First-principles data

Q: What does PBEsol give for neutral antisite Zn on the Al sublattice in Ca5Zn2Al (Fmmm, No. 69) (32-atom cell, chemical potentials of the pure elements)?
A: The defect formation energy is 0.15 eV.